Computed values

Q: What does r2SCAN ΔSCF on r2SCAN+rVV10 geometries give for a surface Zn atom (bonded to 2 O, and to 2 F of the adsorbate; 0.1 Å below the adsorbate-free surface's top heavy atom) beside reacted MoF6 (split into F5MoO (with O from the slab, on Zn) and F (on Zn)) on pristine (10-10)-oriented slab of wurtzite-phase ZnO (coverage 0.75 per nm²) (remark: its lab check passed, but had no case like this; other products may be lower)?
A: The core-level Zn 2p3/2 binding-energy shift (relative to the substrate's own line) is 0.94 eV, the initial-state part of the Zn 2p3/2 shift (relative to the substrate's own line) is 0.50 eV and the final-state (screening) part of the Zn 2p3/2 shift (relative to the substrate's own line) is 0.44 eV.